Computed values

Q: What does rev-vdW-DF2 give for CH₃ on Si-terminated NbSi₂(101̄2) with a preadsorbed N(CH₃)₂ density of 3.9 × 10¹⁴ cm⁻² (periodic surface cell of 1.53 square nanometres)?
A: The shortest bond from adsorbate C to surface Si is 1.94 Å, the shortest bond from adsorbate C to surface Nb is 2.71 Å, the shortest bond from adsorbate H to surface Nb is 2.18 Å and the longest C-H bond length within the adsorbate is 1.13 Å.

Task: estimate the r²SCAN result for a Ga atom (bonded to 4 O; 3.03 Å from the defect) at an O vacancy holding two H (charge +2; as one H on metal and a hydroxyl; the missing O was bonded to 2 Ga and 1 Zn; nearest metals Zn at 1.7 Å, Ga at 1.8 Å, Ga at 3.0 Å, Ga at 3.1 Å and Ga at 3.6 Å) in amorphous Ga-Zn-O with Ga:Zn = 1:1 (remark: not checked against measurements; a learned potential made the glass; includes a lasting rearrangement of the glass; without the cell's charged background, about 0.2 eV higher per unit of positive charge; with the core hole its sign may differ).
Answer: initial-state Ga 1s binding-energy shift (relative to its element's mean in the defect-free film) 0.41 eV and initial-state Ga 1s binding-energy shift (relative to the same atom without the defect) 0.29 eV

Q: What does HSE06 ΔSCF on r²SCAN+rVV10 geometries give for an N atom (in C2CoNO3; bonded to O and Co) of the adsorbed product of the step Co(CO)3(NO) → Co(CO)2(NO)* + CO on hydroxylated α-cristobalite SiO₂(101) (single silanols, 4.9 OH/nm²) (0.61 nm⁻² coverage) (remark: its lab check passed, but had no case like this; the product may have lower forms)?
A: The core-level N 1s binding energy (from the vacuum level of the adsorbate-free surface, calibrated to one measured line) is 407.26 eV.

Q: What does r²SCAN+rVV10 give for single Y atom on freestanding 1T-HfSe₂ monolayer with two Se vacancies at nearest sites on opposite faces (at its most stable site)?
A: The distance from the sheet's mid-plane is 2.31 Å, the Bader charge of Y is 1.23 e, the shortest Y-Se distance is 2.71 Å and the shortest Y-Hf distance is 3.18 Å.

Task: estimate the r²SCAN ΔSCF on r²SCAN+rVV10 geometries result for a C atom (bonded to O, and to Al of the surface) of intact adsorbed CO on AlN(0001), with three F for every four top Al atoms (coverage 1.00 per nm²) (remark: not checked against measurements; the slab has an unscreened polarization field; a bond of the surface opens).
Answer: initial-state part of the C 1s shift (relative to C bonded to O in gaseous CO) 2.02 eV

Q: What does RPBE//rev-vdW-DF2 give for CC(O)CC(O)O adsorbed on Ir(100) (remark: the same calculation in rev-vdW-DF2 missed its lab check)?
A: The formation energy (against CH4(g), H2O(g) and H2(g)) is 7.53 eV.

Q: What does HSE06 on r²SCAN geometries give for an O atom (bonded to 2 In, 1 Ga and 1 Zn; 3.38 Å from the defect) at an O vacancy holding one H (charge -1; as H on metal; the missing O was bonded to 1 In, 1 Ga and 1 Zn; nearest metals Ga at 1.5 Å, In at 1.8 Å, Zn at 2.1 Å, In at 3.6 Å and In at 3.6 Å) in amorphous phase of In-Ga-Zn-O with 2:1:1 cation stoichiometry (remark: such values missed their lab check; a learned potential made the glass; it may ionize in a larger cell; metals trap two of the electrons, and in HSE06 such forms are almost never as stable as charge +1)?
A: The quadrupole coupling C_Q of ¹⁷O is 1.55 MHz.

Q: What does rev-vdW-DF2//r²SCAN+rVV10 give for the reaction O-H* + TiI4 → O-TiI3* + HI (first ligand exchange) on hydroxylated m-HfO₂(1̄11) with 2.3 terminal and 2.3 bridging OH per nm² (computational cell spanning 1.31 nm^2) (remark: not checked against measurements)?
A: The adsorption energy before reaction (negative if bound) is -1.53 eV, the reaction energy (from the separated reactants to the separated products) is -1.24 eV, the reaction energy (from the separated reactants to the separated products, at the best site found) is -1.32 eV, the reaction energy (from the separated reactants to the adsorbed products, before desorption) is -1.93 eV and the desorption energy of the gaseous product is 0.69 eV.

Q: What does GGA-PBEsol give for P diffusion along the Σ13 (31-40)[0001] symmetric tilt grain boundary in hcp Ru (remark: the same calculation in r2SCAN missed its lab check)?
A: The migration barrier of the pair of substitutional P and a vacancy on Ru sites (along [0001]) is 1.62 eV, the migration barrier of the pair of substitutional P and a vacancy on Ru sites (along [5-720]) is 2.80 eV, the migration barrier of the P interstitial or interstitialcy (along [0001]) is 1.69 eV and the migration barrier of the P interstitial or interstitialcy (along [5-720]) is 1.99 eV.

Task: estimate the PBE0-D3(BJ)//ωB97X-D3(BJ) result for the gas-phase oxidative addition Rh(C2H4)(acac) + CH3OH → RhH(C2H4)(CH3O)(acac) (acac: acetylacetonate) (remark: the same calculation in ωB97M-V missed its lab check on transition metals' reaction enthalpies).
Answer: reaction enthalpy at 298 K -31.8 kJ/mol

Q: What does rev-vdW-DF2 give for the SiClI adsorbate on a Sc/Si-terminated ScSi(010) slab (bulk axes c < a < b) (remark: this method missed its lab check)?
A: The formation energy (against HCl(g), SiH4(g), HI(g) and H2(g)) is -3.25 eV.

Q: What does rev-vdW-DF2 give for O₂* → 2 O* on O-precovered Rh(211) (7.5 O/nm²) (periodic surface cell of 1.07 square nanometres) (remark: this method missed its lab check on clean surfaces' barriers; the layer rearranges into a higher form than its reference, and a lower one may exist; no saddle, as the path falls straight to the products)?
A: The energy of the proposed path's top above the separately adsorbed products is 1.39 eV.

Task: estimate the harmonic transition-state theory on RPBE//rev-vdW-DF2 result for the transfer of one iodine atom from AlI₃* to the surface, leaving AlI₂*, on NiAl(110) (Al/Ni-terminated, 3.2 preadsorbed PF₃/nm²) (periodic surface cell of 0.94 square nanometres) (remark: it may split as it lands; the saddle has no imaginary mode on a rigid slab; the layer rearranges into a higher form than its reference, and a lower one may exist; an earlier saddle may be higher; may be too fast, as any rise to the separated fragments isn't counted; the reactant is unbound in this method, so this means little).
Answer: log10 of the forward rate constant in s⁻¹ (200 °C) 10.9, log10 of the forward rate constant in s⁻¹ (300 °C) 11.1 and log10 of the forward rate constant in s⁻¹ (400 °C) 11.2

Task: estimate the LAK on r²SCAN geometries result for an O atom (bonded to 1 Ga and 2 Zn; 3.39 Å from the defect) at interstitial H (charge -1; as a hydroxyl; nearest metals Zn at 2.4 Å, Ga at 2.4 Å, Ga at 2.6 Å, Ga at 2.8 Å and Zn at 3.1 Å) in amorphous phase of In-Ga-Zn-O with 1:3:6 cation stoichiometry (remark: such values missed their lab check; a learned potential made the glass; metals trap two of the electrons, and in HSE06 such forms are almost never as stable as charge +1).
Answer: quadrupole coupling C_Q of ¹⁷O 3.58 MHz

Q: What does HSE06 on r²SCAN+rVV10 geometries give for wurtzite-structure Al₀.₇₅Sc₀.₂₅N containing 8.33 at.% magnesium and 8.33 at.% hafnium relative to total cations (fully relaxed, one Al₂₈Sc₁₂Hf₄Mg₄N₄₈ SQS, lowest unconstrained polarization switching pathway found for 48 f.u.) (remark: not checked against measurements)?
A: The switching barrier is 43.3 meV per formula unit.

Q: What does HSE give for a Si dangling bond (backed by three N) after S addition, near the SiO₂/Si₃N₄ interface (within non-crystalline Si₃N₄, 6.8 Å from interface no. 1) (remark: one site in one model; the passivant also bonds to other atoms)?
A: The net spin moment (charge state -2) is 1 μB, the length of the S atom's shortest bond, to Si (charge state -2) is 2.234 Å, the intrinsic atomic orbital (IAO) charge of the S atom (charge state -2) is -0.23 e and the largest Hirshfeld spin of one atom, on N (charge state -2) is 0.37 μB.